Q: What does r²SCAN give for the antiphase boundary on (110) in GaSb [F-43m] (under 3% compressive strain along the plane's normal, counting the work against that constant stress, repeated every 30 Å) (remark: not checked against measurements)?
A: The computed narrowing of the energy gap Eg is 0.137 eV, the ΔE_VBM (E_VBM minus that of the perfect crystal) is 0.121 eV and the conduction-band-edge shift with respect to the defect-free crystal, ΔE_CBM is -0.016 eV.

Task: estimate the HSE06 on r2SCAN geometries result for the coherent twin boundary on (111) in AlSb [F-43m] (a rotation twin, under 2% compressive biaxial strain in the plane, repeated every 36 Å) (remark: not checked against measurements; a shift away from the gap comes only from the repetition).
Answer: computed narrowing of the energy gap Eg -0.025 eV, ΔE_VBM (E_VBM minus that of the perfect crystal) 0.013 eV and conduction-band-edge shift with respect to the defect-free crystal, ΔE_CBM 0.038 eV

Task: estimate the r²SCAN result for the hexagonal stacking inclusion, four layers thick, on (111) in ZnTe (zinc telluride) [F-43m] (both interfaces combined, period 57 Å) (remark: not checked against measurements; a shift away from the gap comes only from the repetition).
Answer: computed narrowing of the energy gap Eg 0.003 eV, ΔE_VBM (E_VBM minus that of the perfect crystal) 0.017 eV and conduction-band-edge shift with respect to the defect-free crystal, ΔE_CBM 0.014 eV

Q: What does TASK on r2SCAN geometries give for the (111) CTB in CdTe (cadmium telluride) [F-43m] (rotational twin, periodic images 34 Å apart) (remark: not checked against measurements; a shift away from the gap comes only from the repetition)?
A: The computed narrowing of the energy gap Eg is -0.005 eV, the ΔE_VBM (E_VBM minus that of the perfect crystal) is 0.002 eV and the conduction-band-edge shift with respect to the defect-free crystal, ΔE_CBM is 0.007 eV.

Q: What does HSE06 on r2SCAN geometries give for the I2 stacking fault on (0001) in BeO (beryllium oxide) [P63mc] (periodic images 48 Å apart)?
A: The computed narrowing of the energy gap Eg is 0.058 eV, the ΔE_VBM (E_VBM minus that of the perfect crystal) is 0.019 eV, the conduction-band-edge shift with respect to the defect-free crystal, ΔE_CBM is -0.039 eV and the computed energy gap Eg of the pristine crystal (no fault) is 9.564 eV.

Q: What does TASK on r2SCAN geometries give for the IDB*-type inversion domain boundary on the (10-10) plane of InP (indium phosphide) [P63mc] (periodic images 29 Å apart) (remark: not checked against measurements; a shift away from the gap comes only from the repetition)?
A: The computed narrowing of the energy gap Eg is -0.031 eV, the ΔE_VBM (E_VBM minus that of the perfect crystal) is -0.005 eV and the conduction-band-edge shift with respect to the defect-free crystal, ΔE_CBM is 0.026 eV.

Q: What does TASK on r2SCAN geometries give for the (0001) lamella of four cubic-stacked layers in ZnS (zinc sulfide) [P63mc] (both interfaces combined, period 56 Å) (remark: not checked against measurements)?
A: The computed narrowing of the energy gap Eg is 0.044 eV, the ΔE_VBM (E_VBM minus that of the perfect crystal) is 0.003 eV and the conduction-band-edge shift with respect to the defect-free crystal, ΔE_CBM is -0.041 eV.

Task: estimate the r²SCAN result for the intrinsic-type stacking fault on the (111) plane of BAs (boron arsenide) [F-43m] (3% tensile strain normal to the plane, including the work done against the constant normal stress, periodic repeat of 48 Å) (remark: not checked against measurements; a shift away from the gap comes only from the repetition).
Answer: computed narrowing of the energy gap Eg 0.002 eV, ΔE_VBM (E_VBM minus that of the perfect crystal) 0.038 eV and conduction-band-edge shift with respect to the defect-free crystal, ΔE_CBM 0.036 eV

Task: estimate the HSE06 on r2SCAN geometries result for the I1 stacking fault on (0001) in GaAs (gallium arsenide) [P63mc] (periodic images 49 Å apart) (remark: a shift away from the gap comes only from the repetition; may be wrong, to judge by measurements).
Answer: computed narrowing of the energy gap Eg -0.001 eV, ΔE_VBM (E_VBM minus that of the perfect crystal) -0.006 eV and conduction-band-edge shift with respect to the defect-free crystal, ΔE_CBM -0.005 eV

Task: estimate the HSE06 on r2SCAN geometries result for the (3,3) stacking fault on (0001) in SiC (silicon carbide) [P63mc] (polytype 4H, Zhdanov numbers along the outward normal of the Si face, one fault per 55 Å).
Answer: computed narrowing of the energy gap Eg 0.254 eV, ΔE_VBM (E_VBM minus that of the perfect crystal) 0.013 eV, conduction-band-edge shift with respect to the defect-free crystal, ΔE_CBM -0.241 eV and computed energy gap Eg of the pristine crystal (no fault) 3.139 eV

Task: estimate the TASK on r2SCAN geometries result for the (111) CTB in BP (boron phosphide) [F-43m] (rotational twin, periodic images 34 Å apart) (remark: not checked against measurements; a shift away from the gap comes only from the repetition).
Answer: computed narrowing of the energy gap Eg -0.036 eV, ΔE_VBM (E_VBM minus that of the perfect crystal) 0.026 eV and conduction-band-edge shift with respect to the defect-free crystal, ΔE_CBM 0.063 eV

Q: What does r²SCAN give for the prismatic stacking fault on (11-20) in AlN [P63mc] (with a shift of 1/2[1-101], repeated every 30 Å) (remark: not checked against measurements; a shift away from the gap comes only from the repetition)?
A: The computed narrowing of the energy gap Eg is 0.220 eV, the ΔE_VBM (E_VBM minus that of the perfect crystal) is -0.001 eV and the conduction-band-edge shift with respect to the defect-free crystal, ΔE_CBM is -0.222 eV.

Task: estimate the HSE06 on r2SCAN geometries result for the I1 stacking fault on (0001) in CdSe [P63mc] (repeated every 53 Å).
Answer: computed narrowing of the energy gap Eg 0.006 eV, ΔE_VBM (E_VBM minus that of the perfect crystal) 0.001 eV, conduction-band-edge shift with respect to the defect-free crystal, ΔE_CBM -0.005 eV and computed energy gap Eg of the pristine crystal (no fault) 1.547 eV

Task: estimate the HSE06 on r2SCAN geometries result for the prismatic stacking fault (PSF) on the (11-20) plane of BN (boron nitride) [P63mc] (translation 1/2[1-101], fault repeat distance of 31 Å) (remark: not checked against measurements).
Answer: computed narrowing of the energy gap Eg 0.298 eV, ΔE_VBM (E_VBM minus that of the perfect crystal) 0.038 eV, conduction-band-edge shift with respect to the defect-free crystal, ΔE_CBM -0.260 eV and computed energy gap Eg of the pristine crystal (no fault) 6.521 eV

Task: estimate the TASK on r2SCAN geometries result for the (0001) lamella of four cubic-stacked layers in GaN (gallium nitride) [P63mc] (both interfaces combined, period 57 Å) (remark: not checked against measurements).
Answer: computed narrowing of the energy gap Eg 0.215 eV, ΔE_VBM (E_VBM minus that of the perfect crystal) 0.109 eV and conduction-band-edge shift with respect to the defect-free crystal, ΔE_CBM -0.107 eV

Q: What does HSE06 on r2SCAN geometries give for the intrinsic-type stacking fault on the (111) plane of InSb (indium antimonide) [F-43m] (periodic images 53 Å apart) (remark: the cell has little or no gap; a shift away from the gap comes only from the repetition)?
A: The computed narrowing of the energy gap Eg is -0.006 eV, the ΔE_VBM (E_VBM minus that of the perfect crystal) is 0.003 eV and the conduction-band-edge shift with respect to the defect-free crystal, ΔE_CBM is 0.010 eV.

Task: estimate the TASK on r2SCAN geometries result for the prismatic stacking fault (PSF) on the (11-20) plane of CdS (cadmium sulfide) [P63mc] (translation 1/2[1-101], fault repeat distance of 29 Å) (remark: not checked against measurements; a shift away from the gap comes only from the repetition).
Answer: computed narrowing of the energy gap Eg 0.054 eV, ΔE_VBM (E_VBM minus that of the perfect crystal) 0.077 eV and conduction-band-edge shift with respect to the defect-free crystal, ΔE_CBM 0.024 eV

Q: What does r²SCAN give for the intrinsic-type stacking fault on the (111) plane of ZnSe (zinc selenide) [F-43m] (3% out-of-plane compression, with work against the resulting constant stress counted in the energy, periodic array with 44 Å spacing) (remark: not checked against measurements; a shift away from the gap comes only from the repetition)?
A: The computed narrowing of the energy gap Eg is -0.022 eV, the ΔE_VBM (E_VBM minus that of the perfect crystal) is -0.009 eV and the conduction-band-edge shift with respect to the defect-free crystal, ΔE_CBM is 0.013 eV.

Task: estimate the TASK on r2SCAN geometries result for the (111) CTB in Ge (germanium) [Fd-3m] (periodic images 36 Å apart) (remark: not checked against measurements).
Answer: computed narrowing of the energy gap Eg 0.040 eV, ΔE_VBM (E_VBM minus that of the perfect crystal) 0.019 eV and conduction-band-edge shift with respect to the defect-free crystal, ΔE_CBM -0.022 eV

Task: estimate the TASK on r2SCAN geometries result for the (111) CTB in AlAs (aluminum arsenide) [F-43m] (rotation twin, 3% tensile strain normal to the plane, including the work done against that constant stress, repeat distance 34 Å) (remark: not checked against measurements; a shift away from the gap comes only from the repetition).
Answer: computed narrowing of the energy gap Eg -0.050 eV, ΔE_VBM (E_VBM minus that of the perfect crystal) 0.009 eV and conduction-band-edge shift with respect to the defect-free crystal, ΔE_CBM 0.059 eV

Q: What does HSE06 on r2SCAN geometries give for the extrinsic stacking fault (ESF) on (0001) in InAs (indium arsenide) [P63mc] (periodic images 53 Å apart) (remark: a shift away from the gap comes only from the repetition)?
A: The computed narrowing of the energy gap Eg is 0.012 eV, the ΔE_VBM (E_VBM minus that of the perfect crystal) is -0.007 eV and the conduction-band-edge shift with respect to the defect-free crystal, ΔE_CBM is -0.019 eV.

Task: estimate the HSE06 on r2SCAN geometries result for the intrinsic-type stacking fault on the (111) plane of Si (silicon) [Fd-3m] (in-plane biaxial strain of +2% (positive = tensile), periodic array with 44 Å spacing) (remark: not checked against measurements; a shift away from the gap comes only from the repetition).
Answer: computed narrowing of the energy gap Eg -0.013 eV, ΔE_VBM (E_VBM minus that of the perfect crystal) -0.010 eV and conduction-band-edge shift with respect to the defect-free crystal, ΔE_CBM 0.003 eV

Q: What does r²SCAN give for the (110) antiphase domain boundary with a lateral shift in AlP (aluminum phosphide) [F-43m] (with a lateral rigid-body shift off the ideal structure, periodically repeated every 30 Å) (remark: not checked against measurements; a shift away from the gap comes only from the repetition)?
A: The computed narrowing of the energy gap Eg is 0.174 eV, the ΔE_VBM (E_VBM minus that of the perfect crystal) is 0.207 eV and the conduction-band-edge shift with respect to the defect-free crystal, ΔE_CBM is 0.033 eV.

Q: What does TASK on r2SCAN geometries give for the IDB*-type inversion domain boundary on the (10-10) plane of InN (indium nitride) [P63mc] (3% out-of-plane compression, with work against the resulting constant stress counted in the energy, periodic array with 30 Å spacing) (remark: not checked against measurements; a shift away from the gap comes only from the repetition)?
A: The computed narrowing of the energy gap Eg is -0.018 eV, the ΔE_VBM (E_VBM minus that of the perfect crystal) is 0.005 eV and the conduction-band-edge shift with respect to the defect-free crystal, ΔE_CBM is 0.022 eV.